Simulation summary

r²SCAN gives RbGeAs (space group P3m1) a calculated E_gap of 0.34 eV.

GGA-PBEsol gives ordered Mg₀.₇₅Zn₀.₂₅Se (space group R3̄m) (at 10 GPa) a calculated E_gap of 0.92 eV.

HSE gives RhNiBaGe₂ (space group I4̄m2) a calculated E_gap of 0.00 eV.

WC predicts that AgBr (silver(I) bromide) (space group P4₂/mnm) has a calculated E_gap of 0.94 eV. As measured, AgBr (NaCl structure, Fm-3m) has a band gap of 2.6 eV (298 K).